Zr12AuIn3 (P4/mmm) by r²SCAN => interband ε2 at 3 eV 14, interband ε2 at 5 eV 6.1
MoPt2 (Cmcm) by r²SCAN => interband ε2 at 3 eV 29, interband ε2 at 5 eV 9.8
CaIr2AlSi (P4/nmm) by r²SCAN => interband ε2 at 0.5 eV 44, interband ε2 at 0.75 eV 43, interband ε2 at 1 eV 32, interband ε2 at 1.25 eV 23, interband ε2 at 1.5 eV 20, interband ε2 at 2 eV 19
Zr5Ru4Ir (P4/mmm) by r²SCAN => interband ε2 at 3 eV 18, interband ε2 at 5 eV 14